First-principles data

Mg2CdZn2Se5 [R3m], +0.5% biaxial strain in the (0001) plane by r2SCAN meta-GGA => εs 8.6